crystal	symmetry	case	functional	remark	result
corundum (Al₂O₃)	-	Pd_Al, charge -2, spin 1/2, about C1 symmetry, nucleus: O with 3 Al at 1.78 to 1.88 Å and 1 Pd at 2.41 Å, 2.41 Å from the atom with the most spin	DD-PBE0 on HSE06 geometries	-	isotropic ¹⁷O hyperfine coupling a -12.6 MHz; axial ¹⁷O hyperfine coupling b (A∥ = a + 2b) -3.52 MHz; quadrupole coupling eQVzz/h of ¹⁷O 3.10 MHz; net spin on the atom (in its Voronoi cell) 0.017 electrons
an O vacancy with added 2 H near the interface of orthorhombic Hf0.5Zr0.5O2(100) on amorphous SiO2	-	3.0 Å into the orthorhombic Hf0.5Zr0.5O2 from interface 1	HISS	one site in one model; a metastable level in HSE06; the passivant doesn't stay bonded at the defect; a nearby site is lower; a lower state of another sort isn't counted; its depth differs with its charge; the same calculation in HSE06 missed its lab check	transition level above valence band of orthorhombic Hf0.5Zr0.5O2 (+4/+3) 4.08 eV
interstitial Sr in a-Si:H with 10 at.% H	-	cell average, taking the minimum-energy configuration from each cell	DD-PBE0 on r2SCAN geometries	not checked against measurements; a learned potential made the glass; a charge between them is left out, as it didn't stay on the guest	transition level above valence band (+2/0) 0.64 eV
4H-SiC	-	S_C-O_C pair, S = 1/2 defect in 4H, Q = +1, occupying two C_h sites, ~C1 symmetry	HSE06	probably depends on the cell's size; sensitive to the k-mesh	net spin on all the C atoms 0.23 electrons; net spin on all the O atoms 0.03 electrons; net spin on all the S atoms 0.03 electrons; net spin on all the Si atoms 0.72 electrons
hexagonal La₂O₃	P3̄m1, #164	V_La-mediated Sc_La diffusion, path: the lowest for long-range travel within one plane, charge -3	HSE06	not checked against measurements	migration barrier 1.77 eV
TaB₂	P6/mmm, #191	titanium diffusion by exchange with a vacancy, substitutional on the Ta site, paired with V_Ta	r²SCAN	-	Bader charge of Ti (at the transition state) 1.41 e; magnetic moment of Ti (at the transition state) 0.01 μB; relaxation volume (at the transition state) 1.5 Å³; shortest Ti-B distance (at the transition state) 2.33 Å; shortest Ti-Ta distance (at the transition state) 2.65 Å
decomposition of surface-bound CH₃CH₂I to surface-bound C₂H₅ and I on Rh(111) with 3.0 coadsorbed PF₃ per nm²	-	1.01 nm² surface supercell	harmonic transition-state theory on optB88-vdW//rev-vdW-DF2	the same calculation in rev-vdW-DF2 missed its lab check on clean surfaces' barriers; any barrier to entering the layer is left out	log10 of the reaction probability per collision from the gas (300 °C, if the layer doesn't block it) 0.0
substitutional Re on the Ta site in amorphous Ta₅₀C₂₅N₂₅	-	averaged over sites	r²SCAN	a learned potential made the glass	Bader charge of Re 0.40 e; Bader volume of Re 16.6 Å³; magnetic moment of Re 0 μB; distance from Re to its nearest atom 2.03 Å